Calculated properties

## the reaction Ni(CO)3* → Ni(CO)2* + CO* on Ni/Si-terminated NiSi(111)
harmonic transition-state theory on RPBE//rev-vdW-DF2 results
log10 k_fwd (s⁻¹) at 200 °C: 12.6
log10 k_fwd (s⁻¹) at 300 °C: 12.5
log10 k_fwd (s⁻¹) at 400 °C: 12.5
log10(k_rev/s⁻¹) at 300 °C, per site at unit coverages: 7.5

## interstitial O in amorphous InGaZnO4, charge 0, as a peroxide ion, with O bonded to Ga at 1.91 Å, In at 2.13 Å, and O bonded to In at 2.19 Å, In at 2.33 Å
r²SCAN results
remark: a learned potential made the glass
O–O bond distance: 1.475 Å
highest harmonic vibrational frequency of the defect atoms (host fixed): 898 cm⁻¹
mean Bader charge on those oxygen atoms: -0.71 e